DFT results

HSE06 gives polar Pca2₁ HfO2 with cation-site fractions of 3.12% Sr and 6.25% Nb (zero stress, one Hf29Nb2SrO64 special quasirandom structure (SQS)) (remark: not checked against measurements) a bulk modulus (Voigt–Reuss–Hill average) of 206 GPa and a Hill average of the shear modulus, μ_H of 112 GPa. r²SCAN+rVV10 gives praseodymium-doped tetragonal Hf0.5Zr0.5O2 (space group P42/nmc) with Pr on 6.25% of its cation sites and compensating vacancies on 1.56% of its O sites (zero stress, one Hf15Zr15Pr2O63 special quasirandom structure (SQS)) (remark: not checked against measurements; the tetragonal cell is distorted, and is tetragonal only on average) a bulk modulus (Voigt–Reuss–Hill average) of 195 GPa and a Hill average of the shear modulus, μ_H of 57 GPa.